First-principles data

tetragonal Ba2Nb5O9(001) covered by cubic ZrN(100); r²SCAN+rVV10; interfacial work of separation 1.43 J/m2; minimum atom–atom distance between film and substrate 2.29 Å; work function difference (ZrN minus Ba2Nb5O9) -0.942 eV
face-centered cubic Au(100) covered by cubic Nb3Sn(100), fit 4; r²SCAN+rVV10; interfacial work of separation 3.60 J/m2; minimum atom–atom distance between film and substrate 2.63 Å; work function difference (Nb3Sn minus Au) -1.44 eV
face-centered cubic Au(111) covered by CsCl-type TiTc(111); r²SCAN+rVV10; interfacial work of separation 3.58 J/m2; minimum atom–atom distance between film and substrate 2.62 Å; work function difference (TiTc minus Au) -1.41 eV
P4/nmm NaMgAs(001) on P63/mmc MoTe2(0001); r²SCAN+rVV10; interfacial work of separation 0.337 J/m2; minimum atom–atom distance between film and substrate 3.28 Å; dipole-induced potential shift at the interface -1.29 eV
orthorhombic CaH2(001) covered by double perovskite Ca3WO6(001), fit 2; r²SCAN+rVV10; interfacial work of separation 1.13 J/m2; minimum atom–atom distance between film and substrate 1.91 Å; dipole-induced potential shift at the interface 0.512 eV
Cu(001)/ZrO2(001) (tetragonal zirconia structure) interface; r²SCAN+rVV10 (remark: this method failed a lab check: a work of adhesion's change between two substrates); interfacial work of separation 1.03 J/m2; work of adhesion (capped at twice the metal surface energy) 1.03 J/m2; contact angle θ 119 °; vs experiment: Cu on ZrO2: work of adhesion = 0.65 J/m² (liquid metal)
cubic CoSi2(110) covered by B2 YbIn(110); r²SCAN+rVV10; interfacial work of separation 2.98 J/m2; minimum atom–atom distance between film and substrate 2.74 Å; work function difference (YbIn minus CoSi2) -1.33 eV
cubic La2Hf2O7(110) covered by orthorhombic CuTe(001); r²SCAN+rVV10 (remark: this method failed a lab check: work of separation); interfacial work of separation 0.293 J/m2
Tl(0001)/KCl(001) (rock salt type) interface; r²SCAN+rVV10 (remark: this method failed a lab check: a work of adhesion's change between two substrates); interfacial work of separation 0.250 J/m2; work of adhesion (capped at twice the metal surface energy) 0.251 J/m2; contact angle θ 118 °
cubic MgSe(100) covered by cubic ZnSe(110); r²SCAN+rVV10; interfacial work of separation 0.525 J/m2; minimum atom–atom distance between film and substrate 2.62 Å; dipole-induced potential shift at the interface 0.875 eV
Rh(111)/SrMoO4(001) (scheelite type) interface; r²SCAN+rVV10 (remark: this method failed a lab check: a work of adhesion's change between two substrates); interfacial work of separation 0.930 J/m2; work of adhesion (capped at twice the metal surface energy) 0.932 J/m2; contact angle θ 131 °
hexagonal WN(10-10) covered by hexagonal TaB2(10-11); r²SCAN+rVV10; interfacial work of separation 1.66 J/m2; minimum atom–atom distance between film and substrate 1.57 Å; work function difference (TaB2 minus WN) -0.578 eV
face-centered cubic Au(110) covered by cubic PtAl(110), fit 2; r²SCAN+rVV10; interfacial work of separation 2.95 J/m2; minimum atom–atom distance between film and substrate 2.54 Å; work function difference (PtAl minus Au) -0.316 eV
trigonal Tm2O2S(0001) covered by hexagonal BN(0001); r²SCAN+rVV10; interfacial work of separation 0.390 J/m2; minimum atom–atom distance between film and substrate 2.97 Å; dipole-induced potential shift at the interface -0.310 eV
B3 BeTe(110) covered by h-YInO3(11-20); r²SCAN+rVV10; interfacial work of separation 1.07 J/m2; minimum atom–atom distance between film and substrate 1.51 Å; dipole-induced potential shift at the interface -1.14 eV
Pm-3m PbTiO3(110) on F-43m AlSb(110), fit 2; r²SCAN+rVV10; interfacial work of separation 0.997 J/m2; minimum atom–atom distance between film and substrate 1.75 Å; dipole-induced potential shift at the interface -1.34 eV